We ran r2SCAN+rVV10 on CsTh2As3 in P-6m2 and found that its ρ is 6.92 g/cc, its signed distance to the hull of all other phases (positive above) is 63 meV/atom and its atomization energy per atom is 5.04 eV/atom.
We ran r2SCAN meta-GGA on NaScHf2S6 in P-31m and found that its ρ is 4.23 g/cc, its signed distance to the hull of all other phases (positive above) is 2 meV/atom and its atomization energy per atom is 5.45 eV/atom.
When Ca2Pd2Sn in P4/mbm (no spin) is calculated with r2SCAN meta-GGA, the ρ is 6.12 g/cc, the atomization energy per atom is 3.86 eV/atom and the total density of states (TDOS) at E_F is 0.372 per eV per atom.
When Tb5ZrN6 in P63/mmc is calculated with r2SCAN meta-GGA, the ρ is 9.34 g/cc, the signed distance to the hull of all other phases (positive above) is 62 meV/atom and the total density of states (TDOS) at E_F is 0.10 per eV per atom.
We ran r2SCAN meta-GGA on In2Ti2O7 in Fd-3m and found that its ρ is 5.91 g/cc, its signed distance to the hull of all other phases (positive above) is 111 meV/atom and its atomization energy per atom is 5.64 eV/atom.
We ran r2SCAN meta-GGA on Dy2MgHfO6 in P21/c and found that its ρ is 8.60 g/cc and its signed distance to the hull of all other phases (positive above) is 34 meV/atom.
When CsThCo4Ge4 in P4/mmm is calculated with r2SCAN meta-GGA, the ρ is 7.22 g/cc, the signed distance to the hull of all other phases (positive above) is 110 meV/atom, the atomization energy per atom is 4.35 eV/atom and the total density of states (TDOS) at E_F is 0.37 per eV per atom.
When Sr4Zn4Ge19 in I-43m is calculated with r2SCAN meta-GGA, the ρ is 5.53 g/cc, the signed distance to the hull of all other phases (positive above) is 44 meV/atom and the atomization energy per atom is 3.45 eV/atom.
We ran GGA-PBEsol on MoCr3Ge4 in R3 and found that its ρ is 8.25 g/cc, its signed distance to the hull of all other phases (positive above) is 113 meV/atom and its total density of states (TDOS) at E_F is 0.80 per eV per atom.
We ran r2SCAN+rVV10 on Na2ZnSiSe3S in Pc and found that its ρ is 3.55 g/cc, its signed distance to the hull of all other phases (positive above) is 35 meV/atom and its atomization energy per atom is 3.47 eV/atom.
When Au3NbTe4 in P-43m is calculated with r2SCAN+rVV10, the ρ is 8.29 g/cc, the signed distance to the hull of all other phases (positive above) is 1 meV/atom and the atomization energy per atom is 3.77 eV/atom.
When ZnAu2SiSe4 in I-4 is calculated with r2SCAN meta-GGA, the ρ is 7.02 g/cc, the signed distance to the hull of all other phases (positive above) is 139 meV/atom and the atomization energy per atom is 3.19 eV/atom.